compound, case, functional, MBO of the extra Ir–H bond between the two reactants, overall charge on the first reactant's atoms by Hirshfeld (stockholder) partitioning [e], fragment spin population of reactant 1
precursor complex in the gas-phase ligand metathesis of IrCl3 with Al(C2H5)3 giving Ir(C2H5)Cl2 and Al(C2H5)2Cl, triplet, ωB97X-D3(BJ), 0.21, -0.31, 1.07